We ran r2SCAN+rVV10 on rescaled r2SCAN geometries on N trapped at a vacancy of Ru in RuAl in Pm-3m (N next to 2 Al and 3 Ru) (remark: not checked against measurements) and found that its interstitial N–vacancy binding energy without zero-point correction (positive = attractive) is 0.33 eV and its Eb(N–vacancy) for interstitial N (positive = bound, incl. r²SCAN ZPE) is 0.33 eV.
When N trapped at a vacancy of Al in IrAl in Pm-3m (N next to 3 Al and 2 Ir) is calculated with RPBE on rescaled r2SCAN geometries (remark: not checked against measurements; the real crystal is probably full of vacancies, unlike this ideal one), the interstitial N–vacancy binding energy without zero-point correction (positive = attractive) is 0.10 eV and the Eb(N–vacancy) for interstitial N (positive = bound, incl. r²SCAN ZPE) is 0.10 eV.
We ran PBEsol on rescaled r2SCAN geometries on one nitrogen atom captured by a single vacancy in titanium (Ti) in P6_3/mmc, No. 194 (N in 6-fold Ti coordination) (remark: not checked against measurements; a site further from the vacancy may bind it more) and found that its interstitial N–vacancy binding energy without zero-point correction (positive = attractive) is -0.11 eV and its Eb(N–vacancy) for interstitial N (positive = bound, incl. r²SCAN ZPE) is -0.11 eV.
We ran PBEsol on rescaled r2SCAN geometries on nitrogen trapped by the titanium vacancy in titanium disilicide (TiSi2) in Fddd, No. 70 (N in 2-fold Si coordination) (remark: not checked against measurements) and found that its interstitial N–vacancy binding energy without zero-point correction (positive = attractive) is 0.60 eV and its Eb(N–vacancy) for interstitial N (positive = bound, incl. r²SCAN ZPE) is 0.62 eV.
When one nitrogen atom captured by a single vacancy in vanadium (V) in Im-3m, No. 229 (N in 5-fold V coordination) is calculated with DFT-r2SCAN (remark: not checked against measurements; run without spin, though r2SCAN would give the crystal moments; a site further from the vacancy may bind it more), the interstitial N–vacancy binding energy without zero-point correction (positive = attractive) is -0.15 eV and the E_bind(N_i–vacancy) incl. ZPE (attraction positive) is -0.14 eV.
We ran RPBE on one nitrogen atom captured by a single vacancy in iron (Fe) in Im-3m, No. 229 (ferromagnetic, N with 5 Fe neighbors) (remark: not checked against measurements) and found that its interstitial N–vacancy binding energy without zero-point correction (positive = attractive) is 0.71 eV and its E_bind(N_i–vacancy) incl. ZPE (attraction positive) is 0.71 eV.